DFT results

We ran DFT-r2SCAN on Heusler Ru2VSi and found that its ρ_calc is 9.10 g/cm3, its energy above the lowest-energy combination of other phases is -76 meV atom⁻¹, its crystal binding energy relative to isolated atoms is 6.13 eV atom⁻¹ and its electronic density of states at the Fermi level N(EF) is 0.51 per eV per atom.
When YAuO3 (Pnma) is calculated with DFT-r2SCAN, the ρ_calc is 8.28 g/cm3, the energy above the lowest-energy combination of other phases is 102 meV atom⁻¹ and the crystal binding energy relative to isolated atoms is 5.19 eV atom⁻¹.
When sodium hexafluoroaluminate (Fm-3m) is calculated with r2SCAN+rVV10, the ρ_calc is 2.91 g/cm3, the energy above the lowest-energy combination of other phases is 72 meV atom⁻¹ and the crystal binding energy relative to isolated atoms is 4.61 eV atom⁻¹. Experimentally, it has a density of 2.77 g/cm³ (cubic, high-temperature phase, stable above 565 C).
We ran DFT-r2SCAN on V14OsSb (R-3m) and found that its ρ_calc is 7.77 g/cm3, its crystal binding energy relative to isolated atoms is 4.92 eV atom⁻¹ and its electronic density of states at the Fermi level N(EF) is 0.971 per eV per atom.
We ran DFT-r2SCAN on ordered Ba0.5Ca0.5ZrO3 (Pmn2_1) and found that its ρ_calc is 5.43 g/cm3 and its crystal binding energy relative to isolated atoms is 6.81 eV atom⁻¹.
When BiScSe2 (R-3m) is calculated with r2SCAN+rVV10, the ρ_calc is 6.29 g/cm3, the energy above the lowest-energy combination of other phases is 96 meV atom⁻¹, the crystal binding energy relative to isolated atoms is 4.27 eV atom⁻¹ and the electronic density of states at the Fermi level N(EF) is 0.15 per eV per atom.
When LuPd2Cd (Fm-3m) is calculated with DFT-r2SCAN, the ρ_calc is 11.33 g/cm3, the energy above the lowest-energy combination of other phases is -6 meV atom⁻¹, the crystal binding energy relative to isolated atoms is 4.17 eV atom⁻¹ and the electronic density of states at the Fermi level N(EF) is 0.47 per eV per atom.
When AcPtSb (F-43m) is calculated with DFT-r2SCAN, the ρ_calc is 10.38 g/cm3, the energy above the lowest-energy combination of other phases is 152 meV atom⁻¹, the crystal binding energy relative to isolated atoms is 5.09 eV atom⁻¹ and the electronic density of states at the Fermi level N(EF) is 0.00 per eV per atom.